Simulation summary

Q: What does HSE06 give for a N(O) center in anatase (O2Ti) (net spin moment: 1 μB for charge +2, 0 μB for charge +1, metastable defect configuration for charge +1) (remark: one charge is never the lowest (negative U); it has rearranged away from the named sites)?
A: The (2+/+) thermodynamic transition level above the valence band edge is 2.86 eV and the (2+/+) thermodynamic transition level below the conduction band edge is 0.81 eV.

Task: estimate the HSE06 result for Au on In's site in zinc-blende InP (F-43m) (in its lowest form at each charge) (remark: the spin is unsure).
Answer: (0/-) thermodynamic transition level above the valence band edge 0.46 eV, dε(0/-1)/dP, referenced to the VBM -2 meV/GPa and linear pressure coefficient of E_CBM − ε(0/-1) 90 meV/GPa

Q: What does HISS give for a Rh(Ga) center in GaP (spin-polarized, total moment 1 μB at charge state +1 and 0 μB at charge state 0) (remark: the spin is unsure; this method missed its lab check)?
A: The (+/0) thermodynamic transition level above the valence band edge is 0.58 eV and the (+/0) thermodynamic transition level below the conduction band edge is 1.97 eV.

Q: What does r2SCAN+rVV10 with HSE06 band edges give for a Bi(S) center in orthorhombic S3Sb2 (substitutional on Wyckoff letter c (multiplicity 4), antimony coordination number 3, mean neighbour distance 2.75 Å) (remark: spin-orbit coupling matters here, and is left out; a charge may not be stable; an unsure finite-size correction; this method missed its lab check)?
A: The (7+/5+) thermodynamic transition level above the valence band edge is 0.07 eV and the (7+/5+) thermodynamic transition level below the conduction band edge is 1.76 eV.

Task: estimate the dielectric-dependent range-separated hybrid r2SCAN result for the Te_S–V_S complex with the vacancy across the layer in free-standing monolayer 2H-MoS2 (remark: such values missed their lab check).
Answer: (+/0) thermodynamic transition level above the valence band edge 0.18 eV, (+/0) thermodynamic transition level below the conduction band edge 2.57 eV, ε(+1/0) vs. vacuum -6.48 eV, (0/-) thermodynamic transition level above the valence band edge 2.05 eV, (0/-) thermodynamic transition level below the conduction band edge 0.70 eV and ε(0/-1) vs. vacuum -4.61 eV

Task: estimate the r2SCAN result for an extra Rh atom in amorphous Si2N2O (mean over cells' lowest sites) (remark: not checked against measurements; a learned potential made the glass; the guest binds to a flaw of the glass in some cells; inside a band).
Answer: (3+/2+) thermodynamic transition level above the valence band edge -1.18 eV

Task: estimate the G₀W₀@r2SCAN + r2SCAN+rVV10 relaxation energies result for a Pt(Ga) center in GaSb (remark: an unsure finite-size correction; spin-orbit coupling matters here, and is left out; less sure for a partly filled d or f shell; a charge may not be stable; not converged with the cell's size; not checked against measurements).
Answer: (-/2-) thermodynamic transition level above the valence band edge 0.83 eV

Q: What does r2SCAN with HSE06 band edges give for Pb on Al's site in ScAl7N8 (Cm) (an ordered alloy, on the 2a site with 4 N neighbours at a mean 1.91 Å) (remark: spin-orbit coupling matters here, and is left out; a charge may not be stable; the host's gap may be too narrow; this method missed its lab check)?
A: The (-/2-) thermodynamic transition level above the valence band edge is 5.23 eV and the (-/2-) thermodynamic transition level below the conduction band edge is 0.11 eV.

Q: What does HSE06 give for Pt on In's site in InAl7N8 (Cm) (an ordered alloy) (remark: spin-orbit coupling matters here, and is left out; less sure for a partly filled d or f shell; the host's gap may be too narrow)?
A: The (2+/+) thermodynamic transition level above the valence band edge is 0.66 eV, the (2+/+) thermodynamic transition level below the conduction band edge is 3.88 eV, the (+/0) thermodynamic transition level above the valence band edge is 1.49 eV, the (+/0) thermodynamic transition level below the conduction band edge is 3.05 eV, the (0/-) thermodynamic transition level above the valence band edge is 2.74 eV and the (0/-) thermodynamic transition level below the conduction band edge is 1.80 eV.

Task: estimate the PBEsol on r2SCAN geometries result for interstitially incorporated Zn in amorphous Zn2SiO4 (averaged over cells with only the lowest-energy site of each counted) (remark: not checked against measurements; a learned potential made the glass; charge or spin leaves the guest in some cells; a charge between them is left out, as it didn't stay on the guest).
Answer: (2+/0) thermodynamic transition level above the valence band edge 1.85 eV

Task: estimate the HSE06 result for a Na(Al) center in corundum (Al2O3) (spin-polarized, total moment 3 μB at charge state +1 and 2 μB at charge state 0) (remark: the spin is unsure).
Answer: (+/0) thermodynamic transition level above the valence band edge 0.82 eV and (+/0) thermodynamic transition level below the conduction band edge 7.30 eV

Task: estimate the r2SCAN+rVV10 with HSE06 band edges result for an O(As) center in ordered AlSb0.5As0.5 (P-4m2, #115) (alloy with an ordered atomic arrangement) (remark: spin-orbit coupling matters here, and is left out; this method missed its lab check).
Answer: (+/-) thermodynamic transition level above the valence band edge 0.74 eV and (+/-) thermodynamic transition level below the conduction band edge 0.59 eV

Task: estimate the r2SCAN+rVV10 with HSE06 band edges result for a Nb(Al) center in AlSb (remark: spin-orbit coupling matters here, and is left out; less sure for a partly filled d or f shell; a charge may not be stable).
Answer: (-/2-) thermodynamic transition level above the valence band edge 1.69 eV and (-/2-) thermodynamic transition level below the conduction band edge 0.07 eV

Task: estimate the HSE06 result for a Co(Zr) center in O6Pb2TiZr (R3m, #160) (remark: less sure for a partly filled d or f shell; the host's gap is unsure; this method missed its lab check).
Answer: (-/2-) thermodynamic transition level above the valence band edge 1.29 eV and (-/2-) thermodynamic transition level below the conduction band edge 2.63 eV

Task: estimate the HISS result for a Mn(Hf) center in HfO4Si (I41/amd, #141) (spin-polarized, total moment 4 μB at charge state -1 and 5 μB at charge state -2) (remark: this method missed its lab check).
Answer: (-/2-) thermodynamic transition level above the valence band edge 3.32 eV and (-/2-) thermodynamic transition level below the conduction band edge 4.89 eV

Q: What does G₀W₀@r2SCAN + r2SCAN relaxation energies give for Bi on Al's site in MgAl2O4 spinel (Fd-3m) (remark: spin-orbit coupling matters here, and is left out; an unsure finite-size correction; the host's gap may be too narrow; not converged with the cell's size; not checked against measurements)?
A: The (2+/+) thermodynamic transition level above the valence band edge is 2.98 eV and the (2-/3-) thermodynamic transition level above the valence band edge is 7.60 eV.

Q: What does HSE06 give for Sc on Hf's site next to a vacancy of O in monoclinic HfO2 (P21/c) (in its lowest form at each charge) (remark: its two charges lie on unlike sites or axes; not checked against measurements)?
A: The (0/-) thermodynamic transition level above the valence band edge is 4.53 eV, the dε(0/-1)/dP, referenced to the VBM is 5 meV/GPa and the linear pressure coefficient of E_CBM − ε(0/-1) is -5 meV/GPa.

Task: estimate the G₀W₀@r2SCAN + r2SCAN+rVV10 relaxation energies result for a Pt(As) center in alpha-As2Se3 (4e Wyckoff site, 3 Se neighbours, mean distance 2.42 Å) (remark: spin-orbit coupling matters here, and is left out; less sure for a partly filled d or f shell; not converged with the cell's size; not checked against measurements).
Answer: (+/0) thermodynamic transition level above the valence band edge 0.59 eV, (0/-) thermodynamic transition level above the valence band edge 1.30 eV and (-/3-) thermodynamic transition level above the valence band edge 1.74 eV

Task: estimate the HISS result for the Va(O)-Va(O) complex in ordered Hf0.5Zr0.5O2 (Pc, #7) (first O site with 2 Hf and 1 Zr neighbours (average 2.11 Å), second O site with 2 Hf and 2 Zr neighbours (average 2.19 Å), total moment 0 μB in the -2 charge state and 1 μB in the -3 state) (remark: one charge is never the lowest (negative U); this method missed its lab check).
Answer: (2-/3-) thermodynamic transition level above the valence band edge 6.08 eV and (2-/3-) thermodynamic transition level below the conduction band edge 0.42 eV

Task: estimate the r2SCAN with HSE06 band edges result for a Ni(i) center in ordered Mg0.5Zn0.5O (Pmc21, #26) (alloy with an ordered atomic arrangement) (remark: a lower state may be missing; less sure for a partly filled d or f shell; an unsure finite-size correction; the host's gap may be too narrow).
Answer: (2+/+) thermodynamic transition level above the valence band edge 2.43 eV and (2+/+) thermodynamic transition level below the conduction band edge 1.44 eV

Task: estimate the r2SCAN result for the Va(Si)-Sc(Si) complex in 4H-CSi (first defect on the hexagonal (h) and second on the cubic (k) Si site, net magnetic moment 3 μB when the charge is -2 and 2 μB when it is -3) (remark: the same atoms are lower as another defect; the spin is unsure; the pair isn't bound at some charges; this method missed its lab check).
Answer: (2-/3-) thermodynamic transition level above the valence band edge 2.23 eV and (2-/3-) thermodynamic transition level below the conduction band edge 0.38 eV

Q: What does DD-r2SCAN give for the Ge(Y)-Ge(Y) complex in cubic O3Y2 (most stable geometry for each charge state) (remark: its two charges lie on unlike sites or axes; not checked against measurements)?
A: The (2+/0) thermodynamic transition level above the valence band edge is 4.20 eV, the dε(+2/0)/dP, referenced to the VBM is 47 meV/GPa and the linear pressure coefficient of E_CBM − ε(+2/0) is -17 meV/GPa.

Q: What does DD-r2SCAN give for Mn on Ga's site next to a vacancy of N in wurtzite GaN (P63mc) (in its lowest form at each charge) (remark: not checked against measurements)?
A: The (0/-) thermodynamic transition level above the valence band edge is 3.30 eV, the dε(0/-1)/dP, referenced to the VBM is -7 meV/GPa and the linear pressure coefficient of E_CBM − ε(0/-1) is 44 meV/GPa.

Task: estimate the HSE06 result for the Va(N)-Ca(Al) complex in AlN (spin-polarized, total moment 1 μB at charge state -1 and 0 μB at charge state -2).
Answer: (-/2-) thermodynamic transition level above the valence band edge 5.21 eV and (-/2-) thermodynamic transition level below the conduction band edge 0.39 eV